- Cu$_2$MnSiS$_4$ in I$\bar{4}$2m, no. 121: LDA+U+SOC net magnetization 0.6 μB/atom
- NaLiTe in P4/nmm, (100) surface, 11.2 Å film: sX-LDA E$_{vac}$ − E$_{CBM}$ 2.9 eV
- Ca$_4$Co$_8$Ga$_{11}$Ge in Imm2, no. 44: r2SCAN meta-GGA density of states N(E) averaged over approximately E$_F$ ± 0.4 eV 0.614 states/eV per atom
- Fe$_2$PtCoNi$_5$ in Cm, no. 8: MACE-MPA-0 (machine-learned potential) polycrystalline shear modulus in the Voigt-Reuss-Hill approximation 95.39 GPa, Hill Young's modulus E$_H$ 247.8 GPa, highest Gamma-point phonon wavenumber of the calculated cell 236.6 cm-1, mixing energy relative to Fe$_2$PtNi$_6$ and Fe$_2$PtCo$_6$ in the C2/m structure 1.348 meV/atom, Poisson's ratio (Hill) 0.299, polycrystalline longitudinal sound velocity 5.681 km/s
- Ti$_2$CuH$_2$ in I4/mmm, no. 139, (100) facet, 6.2 Å thick film: HSE06 hybrid DFT work function 4.0 eV
- BaHf3N4 in P63/mmc, Ti substituting for Hf (site 2 of 2), 1 in 18: optPBE-vdW density of states N(E) averaged over approximately E$_F$ ± 0.4 eV 0.282 states/eV per atom
- Nb$_5$Te$_4$ in I4/m, no. 87: PBEsol+U density of states N(E) averaged over approximately E$_F$ ± 0.4 eV 0.617 states/eV per atom
- V$_{11}$Co in Immm, no. 71, (001) facet, 12.3 Å thick film: r2SCAN meta-GGA work function 4.8 eV
- SnSi$_8$C in Cm, no. 8: HSE06 hybrid DFT calculated energy gap 0.0 eV
- AuGa in P6$_3$/mmc, no. 194: HSEsol density of states N(E) averaged over approximately E$_F$ ± 0.2 eV 0.286 states/eV per atom, average band velocity magnitude at E$_F$ 12.28 10⁵ m/s
- Ti$_3$Sn in Pm$\bar{3}$m, no. 221, As$_\text{Sn}$, 1 of 8 replaced: r2SCAN meta-GGA ΔE$_{sub}$ -0.8 eV
- Ir$_2$CuAl$_4$ in R$\bar{3}$m, no. 166, (0001) facet, 13.3 Å thick film: HISS+SOC (remark: doubtful: the k-mesh, or the interpolation on it, may be too coarse) density of states N(E) averaged over approximately E$_F$ ± 0.2 eV 0.154 states/eV per atom
- β-SeO$_2$, Ir$_\text{Se}$ (site 2 of 2), 1 of 8 replaced: HSE06 hybrid DFT (remark: doubtful: it includes the strain energy of another functional's geometry) ΔE$_{sub}$ 2.3 eV
- Rb2NaZrOF5 in I4mm: r2SCAN meta-GGA formation enthalpy -3.4 eV/atom
- Cu2ZnO3 in Pmmn, (100) surface, 5.9 Å film: vdW-DF3-opt2 density of states N(E) averaged over approximately E$_F$ ± 0.2 eV 0.759 states/eV per atom
- BaAg$_2$SiS$_3$Se in Cm, no. 8, As$_\text{Se}$, 1 of 4 replaced: BLYP calculated largest eigenvalue gap in the neighborhood of the Fermi level 0.640 eV, calculated gap between the highest occupied and lowest unoccupied levels 0.000 eV